* bare Rh(111), Cl atom (bonded to Ti, and to Rh of the surface; one of 2 alike) of intact adsorbed TiCl4, coverage 1.01 per nm²: r²SCAN+rVV10 d_Cl-Ti 2.39 Å, adsorbate–surface Cl–Rh bond length 2.46 Å, vertical distance above the highest heavy atom of the adsorbate-free surface 2.5 Å
* TiO2(101) (anatase, clean surface), Cl atom (bonded to Ti of the surface) of the adsorbed product of the step HfCl4 → HfCl3* + Cl*, coverage 0.86 per nm²: r²SCAN+rVV10 (remark: the product may have lower forms) adsorbate–surface Cl–Ti bond length 2.22 Å, vertical distance above the highest heavy atom of the adsorbate-free surface 1.6 Å
* bare TiN(100), Cl atom (bonded to Ti of the surface; one of 2 alike) of the adsorbed product of the step HfCl3* → HfCl2* + Cl* (earlier: HfCl4 dissociates at its bond to Cl), coverage 0.86 per nm²: r²SCAN+rVV10 (remark: the product may have lower forms) adsorbate–surface Cl–Ti bond length 2.31 Å, vertical distance above the highest heavy atom of the adsorbate-free surface 2.4 Å
* Ru(0001)-(2×2) with 0.25 ML of O in hcp sites, Cl atom (bonded to Ti) of intact adsorbed TiCl4, coverage 0.99 per nm²: r²SCAN+rVV10 (remark: partly dissociated, with a bond stretched by over 18%; at best metastable, as a reacted form is lower; a bond of the surface opens) d_Cl-Ti 2.22 Å, vertical distance above the highest heavy atom of the adsorbate-free surface 3.6 Å